Computed values

formula, symmetry, system, functional, remark, result
Os₂Si₃, Pbcn, "Sb at the Si position, crystallographic site 8d, x/a = 0.13, y/b = 0.4, z/c = 0.4", r²SCAN with HSE06 band edges, -, transition level above valence band (+1/0) 1.42 eV; transition level below conduction band (+1/0) 0.00 eV
rock-salt MgSe, Fm3̄m, Li at the Mg position, HSE, further charges may be stable, transition level above valence band (0/-1) 0.06 eV; transition level below conduction band (0/-1) 2.60 eV
zircon LuVO₄, -, O interstitial, HSE, -, transition level above valence band (+2/+1) 0.32 eV; transition level below conduction band (+2/+1) 4.16 eV; transition level above valence band (+1/0) 1.06 eV; transition level below conduction band (+1/0) 3.42 eV; transition level above valence band (0/-2) 3.43 eV; transition level below conduction band (0/-2) 1.05 eV
YWN₃, C2/c, antisite Y on the W sublattice, HSE, -, transition level above valence band (+3/+2) 0.62 eV; transition level below conduction band (+3/+2) 2.75 eV; transition level above valence band (+2/+1) 1.80 eV; transition level below conduction band (+2/+1) 1.58 eV; transition level above valence band (+1/-3) 2.05 eV; transition level below conduction band (+1/-3) 1.32 eV
Rb₃Tl₂I₅, C2/m, Ba at the Tl position, HSE, -, transition level above valence band (+1/0) 3.68 eV; transition level below conduction band (+1/0) 0.13 eV
CuPt-ordered InGaP2, R3m, P on In's site, r²SCAN with HSE06 band edges, further charges may be stable, transition level above valence band (+2/+1) 0.61 eV; transition level below conduction band (+2/+1) 0.87 eV; transition level above valence band (+1/0) 0.98 eV; transition level below conduction band (+1/0) 0.50 eV
alpha-GaGeTe, -, F at the Te position, r²SCAN+rVV10 with HSE06 band edges, further charges may be stable, transition level above valence band (+1/-1) 0.10 eV; transition level below conduction band (+1/-1) 0.79 eV
HfZrO₄, Cmmm, Si at the Zr position, r²SCAN with HSE06 band edges, further charges may be stable, transition level above valence band (+1/0) 0.99 eV; transition level below conduction band (+1/0) 4.30 eV
SrCaP2, P-62m, "S on P's site, site 4h at 1/3 2/3 0.31", r²SCAN+rVV10 with HSE06 band edges, -, transition level above valence band (0/-1) 0.35 eV; transition level below conduction band (0/-1) 0.78 eV
RbTmP₄O₁₂, P2₁/c, Tm-site vacancy, r²SCAN with HSE06 band edges, further charges may be stable; 4f levels left out, transition level above valence band (-2/-3) 3.87 eV; transition level below conduction band (-2/-3) 3.70 eV
wurtzite BeO, P6₃mc, pair made of Li at the Be position and B at the Be position, r²SCAN, some electrons of B_Be–Li_Be(-4) may be the host's own; B_Be–Li_Be(-4) may not be converged; B_Be–Li_Be(-6) can rearrange into a lower defect; some electrons of B_Be–Li_Be(-6) may be the host's own; B_Be–Li_Be(-6) may not be converged, transition level above valence band (-4/-6) 8.66 eV
Si, -, pair made of Te on a lattice site and In on a lattice site, HSE, -, transition level above valence band (+1/0) 1.06 eV; transition level below conduction band (+1/0) 0.08 eV
KSb, P21/c, "Sn on Sb's site, site 4e at 0.32 0.17 0.62", r²SCAN+rVV10 with HSE06 band edges, -, transition level above valence band (+1/0) 0.01 eV; transition level below conduction band (+1/0) 1.22 eV; transition level above valence band (0/-1) 0.74 eV; transition level below conduction band (0/-1) 0.49 eV
BN, F-43m, B vacancy, HSE, -, transition level above valence band (-2/-3) 3.82 eV; transition level below conduction band (-2/-3) 1.97 eV
MgTa₂Ir₃Sb₃, Cc, "Sb-site vacancy, 4a site at (0.24, 0.08, 0.76)", DD-RSH-CAM, -, transition level above valence band (-1/-2) 0.89 eV; transition level below conduction band (-1/-2) 0.49 eV; transition level above valence band (-2/-3) 1.03 eV; transition level below conduction band (-2/-3) 0.35 eV
Mg₄ZnSe₅, R3m, antisite Se on the Zn sublattice, HSE, -, transition level above valence band (-1/-2) 2.48 eV; transition level below conduction band (-1/-2) 0.57 eV
α-quartz SiO₂, -, S at the O position, r²SCAN, S_O(+2) may not be converged; the host may rearrange around S_O(+2), transition level above valence band (+2/+1) -0.95 eV
HfO2, Pca21, interstitial H, r²SCAN, -, transition level above valence band (+1/-1) 3.23 eV
KMgP3O9, P-6c2, "O vacancy, site 12l at 0.07 0.41 0.12", DD-RSH-CAM, further charges may be stable, transition level above valence band (+2/+1) 3.52 eV; transition level below conduction band (+2/+1) 6.60 eV; transition level above valence band (+1/0) 3.77 eV; transition level below conduction band (+1/0) 6.36 eV
Ba₂Y₂O₅, C2/m, La at the Ba position, r²SCAN with HSE06 band edges, -, transition level above valence band (+1/0) 4.32 eV; transition level below conduction band (+1/0) 0.03 eV
P₂Te₂O₉, Cc, "N at the O position, 4a site at (0.48, 0.11, 0.39)", r²SCAN with HSE06 band edges, -, transition level above valence band (0/-1) 1.80 eV; transition level below conduction band (0/-1) 3.27 eV
Zn₃BeTe₄, P4̄3m, H in an interstitial position, HSE, -, transition level above valence band (+1/-1) 0.92 eV; transition level below conduction band (+1/-1) 1.85 eV
CuAu-ordered GaAlN₂, -, Si at the Ga position, r²SCAN with HSE06 band edges, -, transition level above valence band (+1/0) 4.12 eV; transition level below conduction band (+1/0) 0.05 eV
OsSbSe, P2₁/c, N at the Se position, HSE, further charges may be stable, transition level above valence band (+2/+1) 0.23 eV; transition level below conduction band (+2/+1) 1.56 eV; transition level above valence band (+1/-1) 0.68 eV; transition level below conduction band (+1/-1) 1.11 eV